Calculated properties

PBEsol run on ordered Cd₀.₅Hg₀.₅S [R3m], 1.5 GPa finished: lowest zone-center optical phonon frequency (negative if imaginary) = 20.90 cm⁻¹
PBEsol run on BaAlSnH [P3m1] finished: lowest zone-center optical phonon frequency (negative if imaginary) = 101.5 cm⁻¹